First-principles data

monoclinic P21/c HfO2 with 12.5% of the cation sites substituted by Ta and 3.12% left vacant for charge compensation, zero stress, one Hf27Ta4O64 special quasirandom structure (SQS) / r2SCAN+rVV10 / effective coordination number of Ta 5.9 / mean bond length of Ta 2.011 Å / effective coordination number of Hf 6.7 / mean bond length of Hf 2.122 Å / effective coordination number of O 3.3 / mean bond length of O 2.108 Å
In-Ta co-doped m-Hf0.5Zr0.5O2 (P21/c), 3.12 cat% In and 3.12 cat% Ta, zero stress, one Hf15Zr15InTaO64 special quasirandom structure (SQS) / r2SCAN+rVV10 / effective coordination number of Ta 6.6 / mean bond length of Ta 2.044 Å / effective coordination number of O 3.4 / mean bond length of O 2.132 Å
tetragonal polymorph of HfO2 (P42/nmc) with 6.25% of its cation sites taken by Mg and 12.5% by Ta, zero stress, one Hf26Ta4Mg2O64 special quasirandom structure (SQS) / r2SCAN+rVV10 (remark: the tetragonal cell is distorted, and is tetragonal only on average) / effective coordination number of Ta 6.1 / mean bond length of Ta 2.016 Å / effective coordination number of Hf 6.5 / mean bond length of Hf 2.127 Å / effective coordination number of Mg 5.0 / mean bond length of Mg 2.065 Å
Gd-Ta co-doped m-Hf0.5Zr0.5O2 (P21/c), 12.5 cat% Gd and 12.5 cat% Ta, zero stress, one Hf12Zr12Gd4Ta4O64 special quasirandom structure (SQS) / r2SCAN+rVV10 / effective coordination number of Ta 6.5 / mean bond length of Ta 2.044 Å / effective coordination number of O 3.3 / mean bond length of O 2.133 Å
perovskite SrTiO3 with 1 Mg for Ti and 2 Ta for Ti in 4 formula units, lowest arrangement found, stress-free, space group P-1 / r2SCAN+rVV10 (remark: not checked against measurements; its symmetry isn't settled) / effective coordination number of Ta 5.9 / largest displacement of Ta from its ideal site 0.00 Å / mean bond length of Ti 1.964 Å / shortest bond of Ti 1.951 Å / effective coordination number of Ti 6 / largest displacement of Ti from its ideal site 0.00 Å
tetragonal (P42/nmc) ZrO2 with Sr on 3.12% of the cation sites and Ta on 6.25% of the cation sites, stress-free, one quasi-random Zr29Ta2SrO64 cell / r2SCAN+rVV10 / effective coordination number of Ta 4.9 / mean bond length of Ta 1.960 Å / effective coordination number of Zr 6.7 / mean bond length of Zr 2.154 Å / effective coordination number of Sr 7.9 / mean bond length of Sr 2.423 Å